Crystal, Space group, System, Method, Remark, Result
cubic Ag1 Ga1 Sc2, "Fm-3m, no. 225", -, LDA, "doubtful: the average over energy may be far from the value at the Fermi level itself, and can even change the other way", DOS within ~0.2 eV of EF 0.916 states/eV per atom
GeSi2C2Sn, P3m1, +1.8% shear strain between [1-100] and [11-20], MVS, -, DOS within ~0.2 eV of EF 0.112 states/eV per atom
tetragonal Rh4 Ti1, "I4/mmm, no. 139", in the CrRh4 lattice, LAK, -, DOS within ~0.2 eV of EF 1.146 states/eV per atom
tetragonal Bi1 Se4 Tl3, "I4/mmm, no. 139", -, OFR2, -, DOS within ~0.2 eV of EF 0.446 states/eV per atom
cubic Mn1 Mo2 W1, "F-43m, no. 216", -, HSE06, -, DOS within ~0.2 eV of EF 0.548 states/eV per atom; mean Fermi speed 4.299 10⁵ m/s; shear modulus (VRH average) 141.6 GPa; Young's modulus (Voigt–Reuss–Hill average) 364.9 GPa; elastic stiffness coefficient c11 508.3 GPa; elastic stiffness coefficient c12 178.1 GPa
NiAs-type SnCu, "P6_3/mmc, no. 194", -, HSE06, -, DOS within ~0.2 eV of EF 0.256 states/eV per atom; mean Fermi speed 14.35 10⁵ m/s
trigonal Mo1 V5, "P-3m1, no. 164", +2.4% (0001) biaxial strain, optB88-vdW, -, DOS within ~0.2 eV of EF 1.391 states/eV per atom; average in-plane stress (σxx + σyy)/2 (tensile > 0) 3.557 GPa
ScHfMo4, F-43m, at 5 GPa, PBEsol, -, DOS within ~0.2 eV of EF 0.715 states/eV per atom
tetragonal Ge1 O1 Sc1, "P4/nmm, no. 129", -, r²SCAN+rVV10, doubtful, DOS within ~0.2 eV of EF 0.352 states/eV per atom
tetragonal Ag1 Ca1 La1 Y1, "P4mm, no. 99", -, WC, -, DOS within ~0.2 eV of EF 1.204 states/eV per atom
1T-PdSe2, "P-3m1, no. 164", P = 15 GPa, rev-vdW-DF2, -, DOS within ~0.2 eV of EF 0.419 states/eV per atom; mean Fermi speed 6.214 10⁵ m/s
hexagonal Cu1 Hf4 N2 Zn1, "P-6m2, no. 187", in the Hf4AuZnN2 lattice, HISS+SOC, "doubtful: the k-mesh, or the interpolation on it, may be too coarse", DOS within ~0.2 eV of EF 0.365 states/eV per atom
tetragonal Al1 Ba1 Mg1, "I4/mmm, no. 139", -2% uniaxial deformation along [110], r2SCAN, -, DOS within ~0.2 eV of EF 0.626 states/eV per atom; strain energy per atom 1.817 meV/atom; uniaxial tensile stress (negative in compression) -0.956 GPa
cubic Ge2 Ir1, "Fm-3m, no. 225", in the IrSn2 lattice, r²SCAN+rVV10, -, DOS within ~0.2 eV of EF 0.469 states/eV per atom; mean Fermi speed 6.737 10⁵ m/s; ħω_p (directional average) 5.425 eV; mean ρ0 × λ over crystal directions 13.01 10⁻¹⁶ Ω m²
In4N2PSb, Cm, -, r2SCAN, -, DOS within ~0.2 eV of EF 0.159 states/eV per atom
trigonal Cu3 Sc2 Zn1, "P-3m1, no. 164", -, r2SCAN, -, DOS within ~0.2 eV of EF 0.575 states/eV per atom; ħω_p (directional average) 4.922 eV; in-plane Drude plasma frequency 4.593 eV; c-axis Drude plasma frequency 5.522 eV; mean ρ0 × λ over crystal directions 9.913 10⁻¹⁶ Ω m²; product of resistivity and electron mean free path in the ab plane 10.88 10⁻¹⁶ Ω m²